Simulation summary

Q: What does r2SCAN on HSE06 geometries give for a La_Hf-F_O pair in monoclinic HfO2 (charge +1, spin 1/2, on the O site with 3 Hf at a mean 2.08 Å, about C1 symmetry)?
A: The net unpaired spin on all fluorine atoms combined is 0.00 electrons, the net unpaired spin on all hafnium atoms combined is -0.03 electrons, the net unpaired spin on all lanthanum atoms combined is 0.03 electrons and the net unpaired spin on all oxygen atoms combined is 1.00 electrons.

Task: estimate the ωB97M-V//r2SCAN+rVV10 result for the reaction O-H* + Si2Cl6 → O-Si(SiCl3)Cl2* + HCl (first ligand exchange; SiCl3 = trichlorosilyl) on hydroxylated anatase TiO2(001) with 4.7 terminal OH/nm² (1.28 nm² cell) (remark: not checked against measurements).
Answer: reaction energy at the most stable site found, from separated reactants to separated products -0.77 eV